Calculated properties

The (100) surface of BaRh2GaAs (space group I4mm) (8.4 Å film) was studied in DFT (PBEsol), where its surface energy equals 1.16 J/m2.